Calculations on Sc₂NbN₃ (scandium niobium nitride) (space group Pnma, no. 62) with r²SCAN yield a N(EF) of 0.28 per eV per atom.
With r²SCAN, we obtain for ZrPdPtIn (space group F-43m) a N(EF) of 0.58 per eV per atom.
With r²SCAN, we obtain for Ca₂Ag₅Ga₅ intermetallic (space group Pmmm, no. 47) a N(EF) of 0.31 per eV per atom.
With r²SCAN, we obtain for Ti₆In₂Si (titanium indium silicide) (space group P6̄2m, no. 189) a N(EF) of 0.68 per eV per atom.
Calculations on FeCo₂Ga₄ intermetallic (space group I4/mmm, no. 139) with r²SCAN yield a N(EF) of 0.30 per eV per atom.
With r²SCAN, we obtain for Sr₂Rh₂Si (strontium rhodium silicide) (space group C2/c, no. 15) a N(EF) of 0.53 per eV per atom.
With r²SCAN, we obtain for Y₃Mg₂Ag intermetallic (space group P4/mmm, no. 123) a N(EF) of 0.79 per eV per atom.
With r²SCAN, we obtain for Ti4Ni2As3 (space group Amm2) a N(EF) of 0.57 per eV per atom.
Calculations on honeycomb IrNa₂O₃ with r²SCAN yield a N(EF) of 0.11 per eV per atom.
Calculations on Sr2IrZn2 (space group C2/m) with r²SCAN yield a N(EF) of 0.44 per eV per atom.
Calculations on BaNi₅Si₂ (barium nickel silicide) (space group Immm, no. 71) with r²SCAN yield a N(EF) of 0.58 per eV per atom.
With r²SCAN, we obtain for TiPd₈Sb₂ (titanium palladium antimonide) (space group C2/m, no. 12) a N(EF) of 0.34 per eV per atom.